First-principles data

At the PET-MAD-S 1.6 (machine-learned potential) level, Ag₄Zn (Immm, #71) shows a lowest optical phonon frequency at Γ (imaginary shown as negative) of 49.19 cm^-1. At the SevenNet-l3i5 (machine-learned potential) level, Ba₂SrRuO₆ (I4/m, #87) (remark: not the ground state) shows a lowest optical phonon frequency at Γ (imaginary shown as negative) of 23.65 cm^-1. At the DFT-r2SCAN level, CuGeAsTe (R3m, #160) shows a lowest optical phonon frequency at Γ (imaginary shown as negative) of 49.38 cm^-1. At the DFT-PBEsol level, MoAs₂ (C2/m, #12) (uniaxially strained by +4.5% along [001], zero transverse strain) shows a lowest optical phonon frequency at Γ (imaginary shown as negative) of 124.0 cm^-1. According to DFT-r2SCAN, Zr₃SnO₈ (P4̄3m, #215) has a lowest optical phonon frequency at Γ (imaginary shown as negative) of 116.3 cm^-1, an average lattice thermal conductivity at 300 K of 4.284 W/(m K) and a mean κ_lat of the monoisotopic crystal at T = 300 K of 4.304 W/(m K). At the Stillinger-Weber (force field) level, ordered Cd₀.₂Hg₀.₄Zn₀.₄Te (R3m, #160) shows a lowest optical phonon frequency at Γ (imaginary shown as negative) of 23.09 cm^-1. According to DFT-PBEsol, Sr₂CuZn (R3m, #160) has a lowest optical phonon frequency at Γ (imaginary shown as negative) of 69.10 cm^-1, an e-ph resistivity at 300 K (I ∥ ab) of 15.22 μΩ-cm, an e-ph resistivity at 300 K (I ∥ c) of 14.82 μΩ-cm, an electron-phonon interaction constant lambda of 0.227 and a conduction-electron mean free path at 300 K of 12.03 nm. At the CAM-B3LYP level, AcAgOS (P4/nmm, #129) (with the lattice vectors of AcAgOSe) shows a lowest optical phonon frequency at Γ (imaginary shown as negative) of 20.76 cm^-1.